DFT results

At the PBEsol level, SrNiYTaO6 (F-43m) shows a magnetic moment of 0.20 μB/atom.
At the WC level, Fe9CoPt2 (C2/m) (+4.5% biaxial strain in the (001) plane) shows a magnetic moment of 2.31 μB/atom.
According to r2SCAN, Mn3Co2Pt3Ni4 (P2/m) has a magnetic moment of 1.56 μB/atom.
At the WC level, manganese aluminum (P4/mmm) (spin spiral, turn angle 120°) shows a magnetic moment of 0.00 μB/atom.
According to PBEsol, Co5PtNi2 (I4/mmm) has a magnetic moment of 1.27 μB/atom.
According to HSE06, CoNi3Cu2 (P-3m1) has a magnetic moment of 0.83 μB/atom.
According to BEEF-vdW, MoMn2Ga (Fm-3m) (remark: doubtful) has a magnetic moment of 1.21 μB/atom.
According to r2SCAN, Gd2MnIr4As3 (P-4m2) has a magnetic moment of 1.80 μB/atom.